First-principles data

Within PET-OMAD-S (machine-learned potential), chalcopyrite-type BeP2Si is found to have a volume per atom of 16.5 Å^3/atom.
Within rVV10, ordered TiS0.4Se1.2Te0.4 in #156 ((0001) in-plane biaxial strain of +1%) is found to have a DOS near EF (about ±0.4 eV) of 0.498 states/eV per atom, a strain energy Es of 1.735 meV/atom and an avg. in-plane stress (+ = tension) of 1.149 GPa.